Calculated properties

Ag3Ga2AlSeS5 (No. 1) / hybrid DFT (HSE06) (remark: doubtful: it includes the strain energy of another functional's geometry) / Ag3Ga2AlSe6–Ag3Ga2AlS6 mixing energy (I-4 endmembers as reference) 5.163 meV per atom
Sn3ZnO4 (No. 38), isolated sheet, layer count 2 / DFT (LDA) (remark: doubtful) / conduction band minimum below the vacuum level 3.28 eV
Pb4SnS2Se3 (No. 166) / SevenNet-0 (machine-learned potential) / V/N 28.4 Å^3/atom
SiTe2 (No. 15), Ga dopant on a Si site, 1 of 12 replaced / r2SCAN+D3(BJ) / calculated largest energy gap near the Fermi level 0.360 eV / calculated occupied-unoccupied gap 0.000 eV
Hf2Ni9Sn (No. 123) / BEEF-vdW (remark: doubtful) / density of states N(E) averaged over approximately E_F ± 0.4 eV 0.326 states/eV per atom
La8As3PS4 (No. 166), Te dopant on a S site (site 2 of 2), 1 of 8 replaced / HISS / density of states N(E) averaged over approximately E_F ± 0.4 eV 0.308 states/eV per atom
Ge7Si7C2 (Cm) / HISS / calculated occupied-unoccupied gap 0.051 eV
NbMo2 (No. 139) / optPBE-vdW / lowest optical phonon frequency at Γ (imaginary shown as negative) 185.6 1/cm
(110) Ni4Zn surface (No. 87), 11.7-Å-thick slab / vdW-DF2 / work function φ 4.42 eV
AuCuIn4 (No. 123), neutral missing Cu atom, pure-element reservoirs, 24-atom supercell / DFT (PBEsol) (remark: doubtful) / defect formation enthalpy ΔH_f 0.57 eV
Pd3Cu (P63/mmc), (0001) surface, 8.9 Å film / r2SCAN+SOC / surface energy σ 1.48 J/m²
delta′-NbN (No. 194), Cu dopant on a Nb site, 1 of 18 replaced / r2SCAN+D3(BJ)-ATM / density of states N(E) averaged over approximately E_F ± 0.4 eV 0.237 states/eV per atom